Within PET-OMat-S (machine-learned potential), Pd₂YMg (P4/mmm, #123) is found to have an enthalpy of formation of -0.79 eV atom⁻¹. Ba2HgO3 (R-3m) was studied in mTASK, where its electron effective mass m* equals 1.50 m₀. Within PBEsol, TiAgCuFr₂S₄ (C222, #21) is found to have a cell volume per atom of 26.0 Å³/atom. Within MGGAC, Cu₂BaO₂ (I4₁/amd, #141) (strained +6.75% in shear between [001] and [100]) is found to have a theoretical band gap E_g of 1.48 eV. RuKF₆ (R3̄, #148) was studied in SevenNet-l3i5 (machine-learned potential), where its bulk elastic modulus equals 6 GPa. Within HSE06, Cu₂SrSiS₃Se (P1, #1) ((001) plane strained biaxially by -0.8%) is found to have a theoretical smallest direct gap of 2.589 eV. Cu2HgO4 (I41/amd) (on the lattice of Cu2ZnO4) was studied in PBEsol (remark: doubtful: the gap is so narrow that the bands may be crossed or inverted), where its theoretical smallest direct gap equals 0.532 eV. Within HISS, AuCuY₂ (Fm3̄m, #225) (lattice parameters set to Y₂CuGa values) is found to have a theoretical band gap E_g of 0.00 eV.